Calculated properties

orthorhombic ZrRuIrRh in Pmmm, No. 47 | mBEEF (remark: doubtful: it includes the strain energy of another functional's geometry) | energy of mixing from ZrRuIr2 and ZrRuRh2 in the P4/mmm structure: -3.628 meV/atom